First-principles data

When NiCo2Fe [R-3m] is calculated with PET-OMat-S (machine-learned potential), the lowest zone-center optical phonon frequency (negative if imaginary) is 82.85 cm-1. When BiSbTe3 [P2/m] (+3% uniaxial strain along [010]) is calculated with PBE+D3(BJ), the lattice parameter a is 7.432 Å, the cell parameter along the b axis is 4.438 Å, the cell parameter along the c axis is 10.30 Å, the crystallographic density Dx is 7.141 g/cc, the mean nearest-neighbour (NN) spacing is 3.046 Å and the shortest Te–neighbor distance in the first coordination shell is 2.989 Å. We ran PW91 on Sn4SiGe3 [Cm] and found that its average DOS within approximately ±0.2 eV of the Fermi level is 0.110 states/eV per atom. We ran DFT (r2SCAN) on Hg2SSe [P-4m2] (+1% biaxial strain in the (001) plane) (remark: doubtful: it includes the strain energy of another functional's geometry) and found that its E_strained − E_unstrained is 1.852 meV per atom. When MnTiLa2S6 [Fm-3m] is calculated with SevenNet-l3i5 (machine-learned potential), the atomic volume is 20 Å^3/atom. When anatase TiO2 [I41/amd] is calculated with hybrid DFT (HSE06), the calculated smallest valence-to-conduction band gap at the same k-point is 3.916 eV. When TiO2 (I41/amd) is measured, the smallest direct gap is 3.5 eV (anatase). When FeCoNb2O8 [Cm] is calculated with PBE+U, the atomic volume is 11 Å^3/atom. We ran SevenNet-l3i5 (machine-learned potential) on Ni2CaSi2 [I4/mmm] and found that its atomic volume is 15 Å^3/atom.